First-principles data

## Na3AuO2(122) surface (space group Ibam)
r2SCAN meta-GGA results
remark: may be polar
surface energy: 0.7 J/m²

## ZrMo3N6(0001) surface (space group P63/mcm)
GGA-PBEsol results
surface energy: 1.6 J/m²

## Tl4SeCl2(312) surface (space group I-42d)
r2SCAN+rVV10 results
surface energy: 0.3 J/m²

## TiFeCo2 (space group P4/mmm), (102) surface
r2SCAN meta-GGA results
surface energy: 2.5 J/m²

## AgAl3(10-11) surface (space group P63/mmc)
r2SCAN+rVV10 results
surface energy: 0.7 J/m²

## Sc3BO2(21-30) surface (space group P63/mmc)
r2SCAN meta-GGA results
remark: perhaps lowered by a distortion
surface energy: 0.5 J/m²

## LaY3Hf3N8(001) surface (space group Cmc21)
r2SCAN meta-GGA results
remark: may be polar
surface energy: 1.5 J/m²

## CoTe3 (space group P-31m), (11-22) surface, no spin
r2SCAN+rVV10 results
surface energy: 0.6 J/m²

## K6Sn2SiS9 (space group Pnma), (012) surface
r2SCAN meta-GGA results
remark: perhaps lowered by a distortion
surface energy: 0.3 J/m²

## LaNiSi(112) surface (space group I41md), without spin polarization
r2SCAN meta-GGA results
surface energy: 1.1 J/m²

## InGaZrSn4O13(201) surface (space group C2/m)
r2SCAN meta-GGA results
remark: may be polar
surface energy: 1.3 J/m²

## BeGaAsTe (space group I212121), (103) surface
r2SCAN meta-GGA results
surface energy: 0.7 J/m²

## L12 PtAu3(221) surface (space group Pm-3m)
r2SCAN meta-GGA results
surface energy: 1.2 J/m²

## Ge3SiO(11-22) surface (space group P3)
r2SCAN meta-GGA results
remark: may be polar
surface energy: 1.3 J/m²

## HgAl2SiAs4(103) surface (space group I-4)
r2SCAN+rVV10 results
surface energy: 0.8 J/m²

## Ca3SnTe4(021) surface (space group Cmmm)
r2SCAN meta-GGA results
surface energy: 0.3 J/m²